Computed values

HSE06 on r²SCAN geometries predicts that an O atom (bonded to 1 In and 2 Ga; 2.77 Å from the defect) at an O vacancy holding two H (charge 0; as two H on metals; the missing O was bonded to 1 In and 2 Ga; nearest metals Ga at 2.0 Å, Ga at 2.2 Å, In at 2.3 Å, Ga at 2.8 Å and Ga at 3.5 Å) in In-Ga-O in the amorphous phase (In:Ga at. ratio 1:2) (remark: such values missed their lab check; a learned potential made the glass) has an electric quadrupole coupling constant C_Q of the O-17 nucleus of 4.94 MHz.

LAK on r²SCAN geometries gives an O atom (bonded to 2 In and 1 Ga at 1.86 to 2.11 Å) in a-InGaZnO (In:Ga:Zn = 1:1:2) (quenched sample no. 7, free of defects) (remark: such values missed their lab check; a learned potential made the glass) an electric quadrupole coupling constant C_Q of the O-17 nucleus of 4.17 MHz.